## solid Zn(C9H16NO2)2 (C9H16NO2 has SMILES CCOC([O-])=CC(C)=NC(C)C), P21/c phase, molecular solid, 4 formula units in each primitive cell
rev-vdW-DF2 results
average zinc–oxygen bond length: 1.998 Å
average zinc–nitrogen bond length: 1.960 Å
minimum intermolecular O–H distance: 2.33 Å
minimum intermolecular C–H distance: 2.60 Å
shortest nonbonded H...H distance between molecules: 2.22 Å
minimum intermolecular Zn–C distance: 3.82 Å

## solid Zn(C7H10N2)(acac)2 (C7H10N2 has SMILES CN(C)c1ccncc1), molecular crystal, space group Fdd2, 2 formula units per primitive cell
rev-vdW-DF2 results
average zinc–oxygen bond length: 2.051 Å
average zinc–nitrogen bond length: 2.047 Å
minimum intermolecular C–H distance: 2.52 Å
shortest nonbonded H...H distance between molecules: 2.08 Å
minimum intermolecular O–H distance: 2.44 Å
minimum intermolecular Zn–C distance: 4.17 Å

## solid Zn2(C10H24N3O)2(Me)2 (C10H24N3O has SMILES CN(C)CC([O-])(CN(C)C)CN(C)C), P21/c phase, molecular solid, 2 formula units in each primitive cell
rev-vdW-DF2 results
average zinc–oxygen bond length: 2.042 Å
average zinc–carbon bond length: 1.972 Å
average zinc–nitrogen bond length: 2.208 Å
minimum intermolecular C–H distance: 2.76 Å
shortest nonbonded H...H distance between molecules: 2.28 Å
shortest nonbonded C...C distance between molecules: 3.65 Å

## solid Zn2(C7H16NO)2(Et)2 (C7H16NO has SMILES CN(C)CCC(C)(C)[O-]), molecular crystal, space group P21/c, 2 formula units per primitive cell
rev-vdW-DF2 results
average zinc–oxygen bond length: 2.010 Å
average zinc–carbon bond length: 1.988 Å
average zinc–nitrogen bond length: 2.232 Å
shortest nonbonded H...H distance between molecules: 2.16 Å
minimum intermolecular C–H distance: 2.93 Å
shortest nonbonded C...C distance between molecules: 3.69 Å